Calculated properties

hexagonal sodium antimonide [P63/mmc, no. 194], +1.5% biaxial strain in the (0001) plane by PBE+D3(BJ) => lowest optical-branch frequency at the BZ center (negative for an imaginary mode) 43.35 cm⁻¹